Computed values

HSE06 on r2SCAN geometries predicts that a Ga atom (bonded to 4 O; 3.83 Å from the defect) at an O vacancy holding one H (charge +1; as H on metal; the missing O was bonded to 3 Ga; nearest metals Ga at 2.0 Å, Ga at 2.1 Å, Ga at 2.2 Å, In at 3.5 Å and In at 3.7 Å) in amorphous In-Ga-O with In:Ga = 1:5 (remark: such values missed their lab check; a learned potential made the glass; the sign means little, as η is near 1) has a C_Q(⁷¹Ga) of 16.1 MHz.
HSE06 on r2SCAN geometries predicts that a Ga atom (bonded to 4 O; 3.52 Å from the defect) at an O vacancy (charge +2; the missing O was bonded to 2 Ga and 2 Zn; nearest metals Ga at 2.2 Å, Zn at 2.4 Å, Ga at 2.4 Å, Zn at 2.7 Å and Zn at 2.8 Å) in amorphous Ga-Zn-O with Ga:Zn = 2:1 (remark: such values missed their lab check; a learned potential made the glass) has a C_Q(⁷¹Ga) of -12.5 MHz.
r2SCAN meta-GGA predicts that a Ga atom (bonded to 4 O; 2.97 Å from the defect) at interstitial H (charge -1; as H on metal; nearest metals Ga at 1.5 Å, Ga at 2.4 Å, Ga at 2.6 Å, Ga at 3.0 Å and Ga at 3.1 Å) in amorphous Ga-Zn-O with Ga:Zn = 5:1 (remark: such values missed their lab check; a learned potential made the glass; usually not the lowest form at this charge) has a C_Q(⁷¹Ga) of 10.9 MHz and a quadrupolar asymmetry of 0.86.
r2SCAN meta-GGA predicts that a Ga atom (bonded to 4 O; 3.32 Å from the defect) at an O vacancy holding one H (charge -1; as H on metal; the missing O was bonded to 3 Ga; nearest metals Ga at 1.9 Å, Ga at 1.9 Å, Ga at 2.0 Å, Ga at 2.6 Å and Ga at 3.2 Å) in Ga$_{2}$O$_{3}$ in the amorphous state (remark: such values missed their lab check; a learned potential made the glass; metals trap two of the electrons) has a C_Q(⁷¹Ga) of -26.4 MHz and a quadrupolar asymmetry of 0.62.
r2SCAN meta-GGA predicts that a Ga atom (bonded to 4 O at 1.80 to 1.98 Å) in amorphous In-Ga-Zn oxide (In:Ga:Zn = 1:4:1) (defect-free, quenched sample 6) (remark: such values missed their lab check; a learned potential made the glass) has a C_Q(⁷¹Ga) of 28.5 MHz and a quadrupolar asymmetry of 0.27.
HSE06 on r2SCAN geometries gives a Ga atom (bonded to 4 O; 3.59 Å from the defect) at an O vacancy (charge 0; the missing O was bonded to 2 In and 1 Ga; nearest metals Ga at 1.6 Å, In at 1.7 Å, In at 2.7 Å, In at 2.9 Å and Ga at 3.4 Å) in amorphous In-Ga-O with In:Ga = 1:2 (remark: such values missed their lab check; a learned potential made the glass) a C_Q(⁷¹Ga) of -7.1 MHz.